| Formula | Symmetry | Method | Remark | Result | experimental value |
|---|---|---|---|---|---|
| RbPdPu₂S₄ | Cmcm | r2SCAN | - | atomic volume 24.6 A^3/atom | - |
| C14H14AgClN4O6 | C2/c | r2SCAN+rVV10 | - | electron m* (∥ b) 1.3 m_e; conduction-band effective mass 16° off the bc-plane normal 2.3 m_e; effective mass mn* for electrons 16° away from the c axis 40 m_e | - |
| KCuAm₂S₄ | Cmcm | r2SCAN | - | Drude plasma frequency 1.35 eV; Fermi velocity vF (rms) 1.70 ×10⁵ m/s; electrical resistivity times electron MFP 49.9 ×10⁻¹⁶ Ω m²; smallest principal plasma frequency 0.91 eV; maximum Drude plasma frequency 1.83 eV; figure of merit ρλ along the optimal transport axis 30.8 ×10⁻¹⁶ Ω m² | - |
| Mg₃Pt₁₂Si | P4/mmm | r2SCAN | - | atomic volume 15.0 A^3/atom | - |
| TaVW6 | P4/mmm | r2SCAN | - | absorption cross section per unit volume of a small sphere in water from 400 to 700 nm 12 μm²/μm³; absorption cross section per unit volume of a small sphere in water from 700 to 1350 nm 4.4 μm²/μm³ | - |
| Na2H2P2O7·6H2O | C2/c | r2SCAN+rVV10 | - | zz component of the Na electric-field-gradient tensor in its principal axis system 0.32 ×10²¹ V/m²; sodium electric field gradient (EFG) asymmetry parameter 0.37; magnitude of the Na quadrupole coupling constant 0.803 MHz; highest NQR transition frequency for Na 0.410 MHz; zz component of the P electric-field-gradient tensor in its principal axis system 5.54 ×10²¹ V/m²; phosphorus electric field gradient (EFG) asymmetry parameter 0.92 | - |
| Li₃Zn₂SbO₆ | C2/m | r2SCAN shifted to the HSE06 gap | - | refractive index along c* at a wavelength of 589 nm 1.84; real part of the refractive index for E ∥ b at 589 nm 1.89; real part of the refractive index for E ∥ a at 589 nm 1.89 | - |
| zirconium titanate | P2₁/c | r2SCAN shifted to the HSE06 gap | - | long-wavelength limit of the optical refractive index n∞ 2.25; clamped-ion dielectric permittivity ε(∞) 5.07; n at 589 nm 2.33; birefringence in the long-wavelength limit 0.138; optical birefringence at 589 nm 0.145; Abbe value 21 | ZrTiO4 (Pbcn): refractive index 2.2 (film, at 500 nm) |
| In₂ZrI₆ | R-3 | r2SCAN+rVV10 | - | me* in the ab plane 2.7 m_e; electron effective mass me* along the c direction 3.1 m_e | - |
| Rb₂LaPaTe₄ | P2/m | r2SCAN+rVV10 | - | mean Bader basin volume V_Bader of Rb 29.8 Å3; mean Bader basin volume V_Bader of La 24.0 Å3; mean Bader basin volume V_Bader of Pa 25.2 Å3; mean Bader basin volume V_Bader of Te 51.0 Å3 | - |
| ZnBeTe₂ | Pmn2₁ | r2SCAN+rVV10 | - | magnitude of the Be quadrupole coupling constant 0.044 MHz; highest NQR transition frequency for Be 0.022 MHz | - |
| V₂NiGa | P4/mmm | r2SCAN | With all its spins parallel, the crystal lies 42 meV per spin above this order in r2SCAN, which is far less than in the model. So its spins don't follow the model, and none of these values can be relied on | average spin moment per V atom including induced moments 1.32 μB | - |